Computed values

Ni2Si (space group #62), Sb at the Ni position (SbNi), most stable of the symmetry-inequivalent sites
functional: PBEsol on r2SCAN geometries
remark: not checked against measurements
solution energy of Sb relative to bulk Sb and bulk Ni: 4.15 eV

V2AlC (space group #194), W at the Al position (W(Al))
functional: r2SCAN
remark: not checked against measurements
solution energy of W relative to bulk W and bulk Al: 1.35 eV

RuTi (space group #221), Ga at the Ru position (GaRu)
functional: r2SCAN
remark: not checked against measurements
solution energy of Ga relative to bulk Ga and bulk Ru: 1.09 eV

Ni2Al3 (space group #164), Ru at the Ni position (RuNi)
functional: PBEsol on r2SCAN geometries
remark: not checked against measurements
solution energy of Ru relative to bulk Ru and bulk Ni: 0.65 eV